{"compound": "Ga3Se4", "space_group": "P-43m", "system": "(100) surface", "method": "RPBE", "remark": "relaxed again to a volume 11% larger than its try's", "DFT-RPBE CO adsorption energy [eV]": -0.05, "DFT-RPBE COOH adsorption energy [eV]": 0.49, "DFT-RPBE adsorption energy of CO relative to that of COOH [eV]": -0.53}
{"compound": "HfTi3C2 (hafnium titanium carbide)", "space_group": "R-3m", "method": "r2SCAN meta-GGA", "mass density [g/cc]": 6.84, "cohesive energy (E_coh) [eV atom⁻¹]": 6.66, "DOS at the Fermi level [per eV per atom]": 0.61}
{"compound": "LiPH2Se2", "space_group": "C2/m", "method": "the RPA on parting layers (on PBEsol's orbitals, with r2SCAN+D4's spacing and relaxation)", "RPA exfoliation energy [meV/Å^2]": 12.5}
{"compound": "CaLaGe (calcium lanthanum germanide)", "space_group": "P6_3/mmc", "method": "r2SCAN+rVV10", "mass density [g/cc]": 5.12, "cohesive energy (E_coh) [eV atom⁻¹]": 4.14, "DOS at the Fermi level [per eV per atom]": 0.682}
{"compound": "MgZrN2", "space_group": "I41/amd", "method": "HSE06 hybrid DFT", "minimum direct CB1–CB2 splitting near the CBM (HSE06, up to 5 eV) [eV]": 2.11}
{"compound": "CrWO4 (chromium tungsten oxide)", "space_group": "Cmmm", "method": "r2SCAN meta-GGA", "mean atomic volume [A^3/atom]": 10.5}
{"compound": "Zr3WN6 (zirconium tungsten nitride)", "space_group": "Iba2", "method": "r2SCANh", "ΔE_f [eV atom⁻¹]": -1.40}
{"compound": "Ca6TaO8 (calcium tantalum oxide)", "space_group": "Fm-3m", "method": "r2SCAN meta-GGA", "incompressibility [GPa]": 110}
{"compound": "TiTe3", "space_group": "P21/m", "method": "r2SCAN+D4", "net spin moment [μ_B/atom]": 0.00}
{"compound": "Mg4Al3Ru(HPO4)4(PO4)4·8H2O", "space_group": "P1", "method": "r2SCAN meta-GGA", "ΔE_f [eV atom⁻¹]": -2.02}
{"compound": "K2Ta4O11", "space_group": "R-3c", "method": "r2SCAN meta-GGA", "ΔE_f [eV atom⁻¹]": -3.02}
{"compound": "Bi2Sn2S5 (bismuth tin sulfide)", "space_group": "P-3m1", "method": "HSE06 hybrid DFT", "computed smallest direct band-gap energy E_g,dir [eV]": 0.72}